Calculated properties

- AgBiS₂ (P3̄m1, #164): r2SCAN+D4 formation energy from the elements -0.29 eV per atom; vs expt.: AgBiS2 (phase not stated): formation enthalpy -118.6 kJ/mol, or -0.3073 eV/atom (298 K, EMF)